At the PET-MAD-S 1.6 (machine-learned potential) level, WRu11 (R32) shows a bulk modulus of 261 GPa.